First-principles data

TaNbAsP (Imm2), +2% uniaxial strain along [100], other dimensions held / PW91 (remark: doubtful) / density of states within about 0.2 eV of the Fermi level: 0.155 states/eV per atom
In4Ga3AlN8 (P-4) / GFN1-xTB (tight binding) / elastic constant C44: 49.06 GPa
ordered Sc₀.₂₅Ga₀.₂₅Al₀.₅N (P4mm) / PET-OMat-S (machine-learned potential) / bulk modulus: 210 GPa
B5NP4 (Cm), -3% uniaxial strain along [010] / HSE06@PBE / calculated band gap: 1.32 eV
CdGeBi₂ (P4̄m2) / LAK (remark: doubtful) / mean Fermi velocity: 6.549 10⁵ m/s
ordered Cd₀.₅Zn₀.₅Te (P3m1), +1.5% uniaxial deformation along [112̄0], cell otherwise fixed / PET-MAD-S 1.6 (machine-learned potential) / energy relative to the unstrained cell: 1.267 meV/atom / uniaxial stress, positive in tension: 0.874 GPa
W₂MnAlO₈ (Pc) / PBE+U / magnetic moment: 0.00 μB per atom
yttrium monohydride (YH), free-standing 2D crystal / DFT (PBEsol) / height between the outermost atoms: 5.036 Å / lattice constant a: 3.466 Å / mean distance from the H site to its 3 nearest neighbours: 2.267 Å
NbMoN₂ (P6̄m2), 2.5 GPa / r2SCAN meta-GGA / calculated band gap: 0.00 eV
aluminum nitride (AlN) (F4̄3m), (111)-plane biaxial strain: +2%, cell clamped out of plane / DFT (PBE) / hole mass (harmonic mean over directions): 0.627 m_e / energy relative to the unstrained cell: 12.71 meV/atom / mean in-plane stress, positive in tension: 9.213 GPa
Sc₂InN₃ (P3̄m1), under biaxial strain of +2% in the (0001) plane / DFT-LDA / lattice constant a: 3.255 Å / lattice constant c: 7.610 Å / density: 5.867 g/cm³ / mean distance to the nearest neighbour: 2.249 Å / shortest distance from N to its first shell of neighbours: 2.230 Å / longest distance from N to its first shell of neighbours: 2.309 Å
RhCo₄Ag (P6̄), under biaxial strain of +3% in the (101̄0) plane / DFT (PBEsol) / density of states within about 0.2 eV of the Fermi level: 0.930 states/eV per atom / spin polarisation near the Fermi level: -68.65 % / largest spin moment on one atom: 1.880 μB
BaPbGe2O6 (P4/mmm), on the lattice of BaPbHf2O6 / DFT (PBEsol) / mean distance to the nearest neighbour: 2.222 Å / mean distance from the Ge site to its 6 nearest neighbours: 2.067 Å
Ti2NbN3 (Immm), +1% biaxial strain in the (100) plane / DFT (PBE) / longest distance from N to its first shell of neighbours: 2.208 Å / strain normal to the (100) plane: -0.654 %
Mg₂Cu₃Au (R3̄m) / EAM (force field) (remark: doubtful: it relaxed to a cell whose proportions differ from the given one's by over 8%) / shear modulus (Hill average): 32.52 GPa / Young's modulus (Hill average): 88.19 GPa / elastic constant C11: 135.8 GPa / elastic constant C12: 74.97 GPa / elastic constant C13: 83.23 GPa / elastic constant C33: 172.5 GPa
CaMgAsBr (Pmm2) / SevenNet-0 (machine-learned potential) / formation energy: -1.09 eV per atom
ordered AlP₀.₂₅As₀.₅Sb₀.₂₅ (Pmm2) / DFT (PBEsol) / electron effective mass: 0.27 electron masses
indium monosulfide (InS), free-standing 2D crystal / PBE+D3(BJ) / ionization energy: 6.55 eV
scandium niobate (ScNbO₄) (Cmmm) / SCAN / volume: 11.8 Å³ per atom
In₂PN (P4̄m2) / DFT (PBE) (remark: without LO-TO splitting) / highest zone-center phonon: 417 cm⁻¹
MoSiC₂ (P3m1) / DFT (PBE) / density of states within about 0.2 eV of the Fermi level: 0.422 states/eV per atom
ordered Sn₀.₁₂₅Ge₀.₇₅Si₀.₁₂₅ (P3m1) / HSE06 hybrid DFT / calculated band gap: 0.00 eV
LiZn5O3F5 (R3m) / SevenNet-0 (machine-learned potential) / shear modulus (Hill average): 28.57 GPa / Young's modulus (Hill average): 77.83 GPa / elastic constant C11: 146.3 GPa / elastic constant C12: 79.48 GPa / elastic constant C13: 63.92 GPa / elastic constant C33: 141.9 GPa
cobalt ferrite (CoFe₂O₄) (Fd3̄m), under biaxial strain of -1% in the (001) plane / rigid-ion Morse (force field) / energy relative to the unstrained cell: 1.416 meV/atom / mean in-plane stress, positive in tension: -2.232 GPa
Na₆SnWO₈ (P2) / r2SCAN meta-GGA (remark: doubtful) / hole mass (harmonic mean over directions): 2.738 m_e
WSSe, free-standing 2D crystal / SCAN (remark: doubtful) / ionization energy: 6.00 eV
IrAgCu₄ (Pm) / DFT (PBEsol) / volume: 12.7 Å³ per atom
HfTa₃Si₈ (Amm2) / DFT (PBE) / density of states within about 0.4 eV of the Fermi level: 0.421 states/eV per atom
Si2CGe (I-42d), +0.75% biaxial strain in the (100) plane / PET-OMat-S (machine-learned potential) / volume: 15.3 Å³ per atom
WMo3S8 (P-6m2), -1% biaxial strain in the (0001) plane / PBE+D3(BJ) / lattice constant a: 3.119 Å / lattice constant c: 24.29 Å / density: 5.909 g/cm³ / mean distance to the nearest neighbour: 2.395 Å / shortest distance from Mo to its first shell of neighbours: 2.393 Å / longest distance from Mo to its first shell of neighbours: 2.393 Å
ordered Si₀.₅Sn₀.₅ (Fm3̄m) / DFT (PBE) / formation energy: 0.35 eV per atom
copper(II) chloride (CuCl₂), free-standing 2D crystal, uniaxially strained in-plane by -1.5%, normal to a shortest lattice vector / DFT (PBE) (remark: doubtful) / lattice constant a: 3.285 Å